Computed values

When rhombohedral RhRb2CsF6 in R-3 is calculated with HSE12 (remark: doubtful: it includes the strain energy of another functional's geometry), the energy of mixing from Cs3RhF6 and Rb3RhF6 in the R-3 structure is 14.83 meV/atom.